We ran rev-vdW-DF2//r2SCAN+rVV10 on the reaction Ru(tmm)(CO)3 → Ru(CO)3* + tmm* (Ru(tmm)(CO)3 = tricarbonyl(trimethylenemethane)ruthenium) at a full inhibitor layer of (dimethylamino)trimethylsilane (bound by SiMe3(NMe2) → SiC5H14N* + ½ H2; 1.9 per nm²), less one molecule per cell, on pristine Cu(110) (1.08 nm² cell) (remark: not checked against measurements; from a constrained structure, not a true saddle) and found that its transition-state energy relative to the separated reactants is -0.62 eV, its surface reaction barrier starting from the adsorbed state is 0.81 eV and its change in transition-state energy on inhibition, inhibited minus uninhibited, most favourable site on each surface is 1.12 eV.
We ran transition-state theory on optB88-vdW//r2SCAN+rVV10 on H2O adsorbed on a full inhibitor layer of butanoic acid (bound by nPrCOOH + OH* → C4H7O2* + H2O; 3.4 per nm²) on amorphous SiO$_2$ with 4.1 OH/nm² (1.45 nm² cell, gas at 10 Pa) (remark: r2SCAN+rVV10 missed its lab check on layers' densities and losses; one patch of a glass that a learned potential made; the slab has a lower form) and found that its log10(equilibrium coverage) of the molecularly adsorbed species at 250 °C, as a fraction of sites and with reactions neglected is -7.5.
We ran r2SCAN+rVV10 on the reaction MoCl5 → MoCl4* + Cl* at a full inhibitor layer of butanethiol (bound by BuSH → C4H9S* + ½ H2; 5.3 per nm²), less one molecule per cell, on W(110), with half a layer of O in threefold hollows (2×1) (1.70 nm² cell) (remark: not checked against measurements; an unconfirmed saddle; the adsorbed precursor is ionized, so this holds only at about one per cell; the reference layer relaxed to a lower form) and found that its surface reaction barrier starting from the adsorbed state is 0.74 eV.
We ran transition-state theory on HSE06-D3(BJ)//r2SCAN+rVV10 on the reaction Ru(tmm)(CO)3 → Ru(tmm)(CO)2* + CO (Ru(tmm)(CO)3 = tricarbonyl(trimethylenemethane)ruthenium) at a full inhibitor layer of (dimethylamino)trimethylsilane (bound by SiMe3(NMe2) + H* → SiC3H9* + C2H7N; 3.1 per nm²), less one molecule per cell, on hydroxylated monoclinic HfO2(-111), with 2.3 terminal OH and 2.3 bridging OH per nm² (1.31 nm² cell, gas at 10 Pa) (remark: not checked against measurements; the reference layer relaxed to a lower form; with estimated vibrations) and found that its base-10 logarithm of the per-site net rate in s⁻¹ at 150 °C, assuming no competing reactions is -24.8, its base-10 logarithm of the per-site net rate in s⁻¹ at 250 °C, assuming no competing reactions is -20.3 and its base-10 logarithm of the per-site net rate in s⁻¹ at 350 °C, assuming no competing reactions is -17.1.